First-principles data

At the DFT-r2SCAN level, ZnTi6Te2 [#189] shows a lattice parameter along the a axis of 7.077 Å and a unit cell dimension c of 3.720 Å.

According to DFT-r2SCAN, Rh2SrBa3H10 [#25] has a ΔEf of -0.6 eV/atom.

At the DFT-HSE06 level, a (100)-oriented surface of RhInO3 perovskite (film thickness 10.8 Å) shows a theoretical E_gap of 1.8 eV.

At the DFT-r2SCAN level, a (010)-oriented surface of Y2Ba2O5 [#12] (film thickness 4.3 Å) shows an ionization energy of 3.7 eV.

At the DFT-r2SCAN level, an yttrium substitutional on lanthanum (YLa) in a sheet of LaFI2 (1 out of 9) shows a lattice parameter along the a axis of 4.284 Å, a separation of the outermost nuclei along the surface normal of 4.459 Å, a mean dopant–neighbour distance over the 3 closest atoms of 2.358 Å and a change in the in-plane area per atom of -1.089 %.

At the PET-MAD-S 1.6 (machine-learned potential) level, a ruthenium substitutional on germanium (RuGe) in chalcopyrite CdGeAs2 (1 out of 8) shows a ΔE_sub of 1.4 eV.

At the r2SCAN+D3(BJ)-ATM level, GaTi3C [#63] shows a volume of 14 Å^3/atom.

According to DFT-HSE06, a film, in (001) orientation, of RhTi (thickness ≈ 8 Å) has an electron work function of 4.5 eV.

At the DFT-r2SCAN level, CaLa2Te3 [P-3m1] shows a lattice parameter along the a axis of 4.562 Å, a unit cell dimension c of 11.23 Å, a theoretical density of 5.751 g/cm^3, a mean nearest-neighbour distance of 3.189 Å and a minimum atomic pair distance r_min of 3.188 Å.

At the PET-MAD-S 1.6+D3(BJ) (machine-learned potential) level, a gold substitutional on beryllium (AuBe) in CdBeSe2 [#31] (1 out of 8) shows a ΔE_sub of 2.4 eV.

At the DFT-HSE06 level, a (110)-oriented surface of TaNaN2 [#122] (film thickness 11.3 Å) shows a surface energy γ of 2.0 J/m².

At the PET-OMAD-S (machine-learned potential) level, neutral interstitial zinc (Zn_i) in Zn10AuPt4 [#12] (45-atom supercell, referenced to the pure elements) shows a formation enthalpy of -1.0 eV.

At the DFT-r2SCAN level, a (100)-oriented surface of In5P4As [#82] (film thickness 18.7 Å) shows an ionization energy of 4.7 eV.

At the DFT-r2SCAN level, Ti substituting for Sc in CrB-type ScSi [Cmcm] (1 in 14) shows a lattice parameter along the a axis of 3.965 Å, a lattice constant b of 9.859 Å, a unit cell dimension c of 3.659 Å, a mean dopant–neighbour distance over the 7 closest atoms of 2.749 Å and a ΔV/V (per-atom volumes) of -1.391 %.

According to PET-OMat-S (machine-learned potential), Al4InAsSbP3 [#8] has a G_Hill of 37.02 GPa, a VRH-averaged elastic modulus E of 93.54 GPa, a largest normal-mode wavenumber at the simulation cell's Brillouin-zone center of 412.1 cm⁻¹, an energy of mixing ΔE_mix (reference states: InAl4AsSb4 and InAl4AsP4, both in space group Imm2) of 27.74 meV/atom, a ν_VRH of 0.263 and a Vickers hardness HV from an empirical formula of 5.590 GPa.

At the DFT-PBEsol level, Ir2PdSn4 [R-3m] shows a ΔEf of -0.3 eV/atom.

At the DFT-r2SCAN level, a tungsten substitutional on tantalum (W_Ta) (site 1 of 3) in VTa6C7 [#166] (16.7% W doping) shows a lattice parameter along the a axis of 3.123 Å, a unit cell dimension c of 53.26 Å, a mean dopant–neighbour distance over the 6 closest atoms of 2.193 Å and a ΔV/V (per-atom volumes) of -1.015 %.

At the DFT-r2SCAN level, Be substituting for Pd in MoSi2-type Ti2Pd [I4/mmm] (1 in 9) shows a N(E) within ~0.4 eV of EF of 0.716 states/eV per atom.

At the r2SCAN+SOC level, SnPb4Te5 [#71] (remark: doubtful: the gap is so narrow that the bands may be crossed or inverted) shows a theoretical E_gap of 0.0 eV. Experimentally, Pb0.8Sn0.2Te (alloy, Fm-3m) has a band gap of 0.21 eV (300 K, p-type, electrolyte contact, near-surface region, capacitance-voltage extrapolation).

At the DFT-r2SCAN level, PtY8P3Te4 [#166] shows a lattice parameter along the a axis of 8.331 Å and a unit cell dimension c of 21.05 Å.

At the MS0 level, a (110)-oriented surface of InAu5Ca4 [#123] (film thickness 10.1 Å) (remark: doubtful) shows a N(E) within ~0.2 eV of EF of 0.648 states/eV per atom.

At the DFT-r2SCAN level, a (110) film of IrCo2Al (about 7 Å thick) (remark: doubtful: the cell isn't fully relaxed) shows a net spin moment of 1.0 μB per atom.

At the DFT (LDA) level, a (10-10)-oriented surface of CuNiSb2 [#164] (film thickness 10.5 Å) shows a surface energy γ of 0.9 J/m².

At the DFT-HSE06 level, a (110)-oriented surface of AlPt2Ti [#123] (film thickness 6.0 Å) shows a theoretical E_gap of 0.0 eV.